scalar-relativistic r2SCAN gives a single gas-phase pair of neutral Y and Bi atoms (Φ = V/VC, with VC the bare-nucleus Coulomb repulsion, lowest electronic state found) (remark: not checked against measurements) a screening function of the repulsive pair potential at 0.8 Å of 0.0128, a screening function of the repulsive pair potential at 0.9 Å of 0.00897 and a screening function of the repulsive pair potential at 1 Å of 0.00640. rev-vdW-DF2 predicts that Os grown pseudomorphically on Mg(0001) (remark: the same calculation in r2SCAN+rVV10 missed its lab check on wetting) has an energy cost per film atom of growing monolayer 1 from strain-free bulk metal (negative when wetting is favoured) of 2.86 eV, a layer-resolved formation energy per atom, ML 2, relative to unstrained bulk metal of 0.74 eV, a layer-resolved formation energy per atom, ML 3, relative to unstrained bulk metal of 0.76 eV, a γ(1 ML/substrate) − γ(bare substrate), with μ_metal = E_bulk of 5.20 J/m2, a binding energy per atom of the first monolayer relative to free atoms (positive = bound) of 5.85 eV and an energy per atom to bury the first monolayer beneath the top substrate layer of -1.47 eV. r2SCAN+rVV10//rev-vdW-DF2 gives the reaction Si2H6* → 2 SiH3* on Sc/Si-terminated ScSi(010) (axes c < a < b) (remark: the same calculation in rev-vdW-DF2 missed its lab check; the barrier may be too low, as DFT didn't follow the whole path; an earlier saddle may be higher; the saddle is mainly another motion than the bond's breaking) a forward barrier Ea,fwd, referenced to the adsorbed reactant of 0.62 eV and a transition-state energy relative to the gas-phase reactant of -1.30 eV. RPBE gives a lone Ru adatom on two epitaxial Co monolayers strained to the in-plane lattice of the underlying Cu(111) (remark: the same calculation in r2SCAN+rVV10 missed its lab check on metal adatoms; the added element's arrangement is assumed) an atomic adsorption energy with respect to the isolated atom (negative means binding) of -4.241 eV. r2SCAN + Landauer transport predicts that a twinned bicrystal of MnP-type NiSi with fluorine in the interstices of its (011) twin boundary (3.01 at/nm² of solute) (remark: this method missed its lab check on pure metals' clean boundaries; may not be converged) has an increase in resistance-area product over the clean boundary of 1.14 fΩ m², a specific resistance of 2.98 fΩ m², a mean electron reflectance of 62.7 % and an areal Landauer conductance of 0.2102 ×10¹⁵ S/m². LAK on r2SCAN geometries gives a Ga atom (bonded to 5 O; 3.55 Å from the defect) at interstitial H (charge -1; as H on metal; nearest metals In at 1.8 Å, In at 1.8 Å, Ga at 2.7 Å, Ga at 3.1 Å and In at 3.2 Å) in amorphous InGaZnO4 (remark: such values missed their lab check; a learned potential made the glass; usually not the lowest form at this charge) a ⁷¹Ga NMR quadrupolar coupling parameter C_Q of -9.5 MHz. r2SCAN meta-GGA gives calcium- and silicon-codoped wurtzite AlN, with 16.7% and 16.7% of cation sites occupied, respectively ((0001)-oriented film at -3% biaxial strain, single Al32Ca8Si8N48 special quasirandom structure, monodomain) (remark: the same calculation in r2SCAN+rVV10 missed its lab check; functionals disagree widely) a d33,f along the film normal of 0.40 pm/V. DFT (PBEsol) gives V_O in TiN(001)/a-HfO2/TiN(001) with 5.2 additional O/nm² (2.1 angstrom from the electrode's outer atomic plane at interface no. 1, bonding partners 1 Hf and 1 Ti, 8.6×10¹³ per square centimetre) (remark: one site in one model) a ΔN_Bader of the electrode due to the defect (positive for electrons gained) of 0.74. r2SCAN ΔSCF predicts that the complex formed by substitutional Zn and substitutional N in diamond cubic Si in Fd-3m (charge -1, atom: N with 3 Si at 1.86 Å, part of the defect) (remark: such values missed their lab check; one k-point can split like atoms by about 0.3 eV) has a N 1s BE shift referenced to the nitrogen-on-silicon defect with charge -1 of 0.58 eV, an initial-state term of ΔEB(N 1s) (reference: N on the Si site, defect charge -1) of 0.56 eV and a core-hole screening contribution to the N 1s binding-energy shift with respect to substitutional N_Si with charge -1 of 0.02 eV. HSE06 on r2SCAN+rVV10 geometries predicts that antipolar Pbca-ZrO2 with 3.12% of the host cations replaced by strontium and 1.56% of the oxygen sites left vacant to compensate (in-plane lattice fixed to the polar phase's (001) plane at -1% biaxial strain, most stable orientation of this phase, one Zr31SrO63 special quasirandom structure) (remark: not checked against measurements) has a total energy relative to the ferroelectric orthorhombic (Pca2_1) film of -13.2 meV per formula unit. ωB97M-V//r2SCAN+rVV10 predicts that the reaction O-H* + HfCl4 → O-HfCl3* + HCl at a full inhibitor layer of butylphosphonic acid (bound by BuPO3H2 + OH* → PC4H10O3* + H2O; 4.7 per nm²), less one molecule per cell, on amorphous Ta2O5 with 4.7 OH per nm² (1.27 nm² cell) (remark: not checked against measurements; one patch of a glass that a learned potential made; the reference layer relaxed to a lower form; the slab has a lower form) has an overall reaction energy, separated reactants to separated products of 0.35 eV. HSE06 on r2SCAN geometries predicts that a Zn atom (bonded to 4 O; 3.15 Å from the defect) at an O vacancy holding two H (charge 0; as two H on metals; the missing O was bonded to 2 In and 2 Zn; nearest metals Zn at 1.9 Å, Zn at 2.3 Å, In at 2.4 Å, In at 2.6 Å and Zn at 2.7 Å) in amorphous ternary oxide containing indium and zinc in a mole ratio of 1 to 3 (remark: such values missed their lab check; a learned potential made the glass; includes a lasting rearrangement of the glass) has a ⁶⁷Zn NQCC (C_Q) of 20.8 MHz. ωB97M-V//r2SCAN+rVV10 predicts that TaCl5 adsorbed on hydroxylated monoclinic HfO2(-111), with 2.3 terminal OH, 2.3 bridging OH and 2.3 H2O per nm² (coverage 0.76 per nm², intact) (remark: not checked against measurements; a bond of the surface opens) has a binding energy to the surface (negative if bound) of -2.78 eV. DFT (PBEsol) predicts that a single Mo adatom on 1 ML pseudomorphic Pd/Ru(0001) (remark: not checked against measurements; functionals disagree on its spin; the added element's arrangement is assumed) has an activation energy for adatom hopping along the easiest direction of 0.130 eV. HSE06 hybrid DFT gives O on S's site next to a vacancy of S in zinc-blende ZnS in F-43m (in the lowest form on its migration path) (remark: not checked against measurements) a relaxation volume for q = +2, EF at the VBM of 1.6 Å3 and a V_rel (q = +2, EF = CBM) of 21.8 Å3. r2SCAN meta-GGA gives the P21/c monoclinic phase of Hf0.5Zr0.5O2 with Zn dopants at 6.25% of cation sites and charge-neutralizing O vacancies at 3.12% of sites (stress-free, Hf15Zr15Zn2O62 SQS supercell, one configuration) an εr^S (static, mean) of 18.4, a lowest eigenvalue of the clamped static dielectric tensor of 15.6, an ε2^S (static, ε1^S ≤ ε2^S ≤ ε3^S, principal values) of 19.2 and a largest eigenvalue of the static dielectric tensor at fixed strain of 20.3. optB86b-vdW on r2SCAN geometries predicts that substitutional Al in W in Pm-3n (energetically preferred site among the inequivalent ones) (remark: not checked against measurements) has an E_sol(Al) vs. bulk Al of 0.15 eV. PBEsol on r2SCAN+rVV10 geometries predicts that Li_Zn at the 180° (21-30) domain wall in wurtzite ZnO (IDB* structure, kink-kink separation 2.5 cells, kink-mediated wall motion using the existing kinks, defect charge state q = -1, areal density 1/(89 Å²) on the wall) (remark: not checked against measurements; uncorrected for its images' field, which can attract the wall) has an energy barrier for the domain wall to step through the defect in the easier direction of 0.452 eV, an activation energy of the single wall step that crosses the defect, taken in the harder direction of 0.452 eV, a largest overall uphill energy for the domain wall to get past the defect, easier of the two directions of 0.533 eV and an overall activation energy for the domain wall to cross the defect, harder direction of 0.559 eV. RPBE-D3//r2SCAN+rVV10 predicts that iPrOH adsorbed on a free monolayer of h-BN (adsorbed without dissociation, 0.74/nm²) (remark: not checked against measurements) has a binding energy to the surface (negative if bound) of -0.27 eV. ωB97M-V/C-PCM//B3LYP-D4 predicts that the wet-etch step in which aqueous OH⁻ breaks the Ge-H bond of SiGe (modeled as the cluster GeH(SiH3)(OH)-H) (1 M etchant, 3 more waters treated explicitly, associative channel) (remark: this method missed its lab check; no saddle was found, so a constrained structure stands in for it) has a ΔG_TS2 relative to the free reactants (Ge-H breaking, T = 25 °C) of 91.1 kJ mol⁻¹. TASK on r2SCAN geometries gives GaN in the P63mc structure containing 6.1×10²⁰ tin impurities per cubic centimeter on 1.39% of the gallium lattice positions (periodically repeated neutral dopants, lattice constants fixed at the undoped r2SCAN values, no SOC) (remark: not checked against measurements) a Fermi-surface band velocity as a fraction of the undoped band's, corrected for folding by the dopant superlattice of 0.93, a band-unfolding weight on the Fermi surface of 82 %, a Sn contribution to the band at the Fermi level of 6.1 % and a contribution of the replaced host atom to the band at the Fermi surface before doping of 0.5 %. r2SCAN meta-GGA gives YAuIn in P-62m a cell length a of 7.730 Å and a c-axis lattice parameter of 3.964 Å. When YAuIn (P-62m) is measured, a = 7.691 Å (Fe2P type, X-ray powder diffraction). harmonic transition-state theory on rev-vdW-DF2 gives the reaction MoHCp(CO)2* → MoHCp(CO)* + CO* on Mo(110) (remark: this method missed its lab check on barriers) a log₁₀ of the forward rate constant kf (s⁻¹) at 200 °C of 8.3, a log₁₀ of the forward rate constant kf (s⁻¹) at 300 °C of 9.2, a log₁₀ of the forward rate constant kf (s⁻¹) at 400 °C of 9.7 and a log10 of the reverse reaction rate per site in s⁻¹ at unit coverages and 300 °C of 10.6. RPBE//rev-vdW-DF2 predicts that the reaction CNH* → NH* + C* on Si-terminated NiSi2(111) (remark: the surface itself rearranges) has a forward barrier Ea,fwd, referenced to the adsorbed reactant of 1.72 eV.